CrRh$_{4}$ (#166) was studied in r2SCAN, where its net magnetization equals 0.00 μB per atom.
Within r2SCAN, YNbF$_{6}$ (#2) is found to have a net magnetization of 0.00 μB per atom.
Zn$_{3}$CoO$_{4}$ (#156) was studied in r²SCAN+U, where its net magnetization equals 0.00 μB per atom.
Within r²SCAN+U, Ni$_{3}$FeGaTcO$_{8}$ (#160) is found to have a net magnetization of 0.29 μB per atom.
GdNbSiN$_{4}$ (#33) was studied in r²SCAN+rVV10 (remark: the magnetic order is undecided), where its net magnetization equals 0.00 μB per atom.
Within r2SCAN, InGa$_{2}$Ge$_{3}$ (#44) is found to have a net magnetization of 0.00 μB per atom.
SmScFe$_{2}$Si$_{2}$ (#129) was studied in r2SCAN (remark: 4f moments left out), where its net magnetization equals 0.75 μB per atom.
Fe$_{7}$(BF$_{4}$)$_{2}$F$_{18}$ (#2) was studied in r²SCAN+U, where its net magnetization equals 0.11 μB per atom.